First-principles data

crystal; case; theory; remark; eigenvalue of the ¹³⁹La hyperfine interaction tensor with the smallest absolute value [MHz]; ¹³⁹La A-tensor principal component (intermediate in magnitude) [MHz]; lanthanum-139 principal hyperfine constant Azz (largest in magnitude) [MHz]
A-La2O3; Sn dopant on a La site, charge 0, spin 1/2, about C3v symmetry, nucleus: La with 7 O at 2.35 to 2.71 Å, 3.63 Å from the atom with the most spin, mean of 3 alike; HSE06; "this charge is never the stable one; the isotropic part lacks core polarization"; 9.10; 9.48; 11.1